| Compound | Space group | Case | Theory | Remark | max. atomic spin moment m$_s$ [Bohr magnetons] | experiment |
|---|---|---|---|---|---|---|
| NiAuBaF$_6$ | C2 | - | PBEsol | - | 1.550 | - |
| 1T-tin disulfide | - | bismuth incorporated on the tin sublattice, on 1 of 9 sublattice sites | r2SCAN+D3(BJ) | - | 0.086 | - |
| Mg2MnCl6 | C2/m | - | HSE06 | - | 4.607 | - |
| PdRb$_2$SSe | Cmc2$_1$ | neutral rubidium vacancy defect (9-fold site), 30-atom supercell | SCAN+rVV10 | - | 0.117 | - |
| CrLiCs$_2$I$_6$ | P$\bar{3}$m1 | - | r²SCAN | - | 3.196 | - |
| PtIrBaO$_6$ | P312 | - | r²SCAN | - | 1.364 | - |
| chromium disilicide | Fddd | (010) facet, 9.5 Å thin film | r²SCAN | - | 1.892 | - |
| Nb$_3$TiS$_6$ | P6$_3$22 | - | HSE06 | - | 0.874 | - |
| RuLaBa$_2$O$_6$ | P$\bar{1}$ | lutetium incorporated on the barium sublattice, doped with 25% lutetium | HSE06 | not the ground state; doubtful: differences from other cells or methods may come from unequal k-meshes, smearings or other settings | 1.825 | - |
| Cu2BiO4 | C2/c | - | HISS | - | 0.725 | - |
| CrBO$_4$ | I$\bar{4}$ | - | N12 | - | 0.912 | - |
| VTeI | P2$_1$/m | nanosheet, 1-layer | MVS | - | 2.086 | - |
| Mg2CdZnTe4 | I-42m | Sb substituting for Cd, 1 in 4 | B3PW91 | - | 0.430 | - |
| CrN2 | P-6m2 | (11-20) surface, 6.7 Å film | PBEsol | - | 1.786 | - |
| NiPdFe | I4mm | (100) facet, 6.5 Å thin film | PBEsol | doubtful: the result may have an error that comes from the set-up or the analysis | 3.034 | - |
| LaMnO3 | R-3c | - | HSE06 | - | 3.676 | LaMnO3 (orthorhombic, Pnma): ordered moment 3.87 μB (for Mn) |